Q: What does r²SCAN give for the (011) surface of orthorhombic Rh-Pt compound Rh13Pt3 (Amm2, No. 38)?
A: The γ_surf is 2.48 J m-2.

Q: What does r²SCAN give for the (100) surface of Bi2Os2O7 pyrochlore?
A: The γ_surf is 0.81 J m-2.

Task: estimate the r²SCAN+rVV10 result for the (31-1) surface of monoclinic strontium dialuminate (C2/c, No. 15).
Answer: γ_surf 1.46 J m-2

Task: estimate the r²SCAN+rVV10 result for the (001) surface of orthorhombic Cu-Bi compound CuBi (Pmma, No. 51).
Answer: γ_surf 0.24 J m-2

Q: What does r²SCAN give for the (110) surface of orthorhombic Ga3SiCN3 (Pmn21, No. 31)?
A: The γ_surf is 2.10 J m-2.

Task: estimate the r²SCAN+rVV10 result for the (110) surface of cubic zirconium copper oxide Zr3Cu3O (Fd-3m, No. 227).
Answer: γ_surf 1.98 J m-2

Task: estimate the r²SCAN+rVV10 result for the (111) surface of KLaS4 (P4/nbm).
Answer: γ_surf 0.52 J m-2

Task: estimate the r²SCAN+rVV10 result for the (211) surface of chalcopyrite copper aluminium diselenide.
Answer: γ_surf 0.72 J m-2